Simulation summary

Pb2SnGeS4, sheet | PBEsol (remark: doubtful) | electron affinity (EA) 2.70 eV
AuCl, 2D slab, -0.5% biaxial strain in its plane | HSE06 | electron affinity (EA) 3.12 eV
ordered Cd0.5Zn0.5I2, 2D slab | LDA+U | electron affinity (EA) 4.15 eV
ordered In0.5Ga0.5S, 2D slab | PBEsol (remark: doubtful) | electron affinity (EA) 4.50 eV
WSeTe, 2D slab | PBE (remark: doubtful) | electron affinity (EA) 3.12 eV
In4TeSeS2, sheet | HSE06@PBE (remark: doubtful) | electron affinity (EA) 4.22 eV
SnO, 2D slab | r2SCAN | electron affinity (EA) 2.29 eV
ordered Mg0.5Cd0.5Cl2, 2D slab | PBE+D3(BJ) | electron affinity (EA) 3.99 eV
Mo2WS6, 2D slab, +2.4% biaxial strain in its plane | rev-vdW-DF2 | electron affinity (EA) 4.51 eV
ZnSnSSe, 2D slab | PBEsol (remark: doubtful) | electron affinity (EA) 4.73 eV
Sn3S4Se2, 2D slab, +1.5% uniaxial strain in its plane, at right angles to a shortest lattice vector | HSE06@PBE | electron affinity (EA) 5.01 eV
GeSn2S3Se3, 2D slab | MS2 (remark: doubtful) | electron affinity (EA) 5.42 eV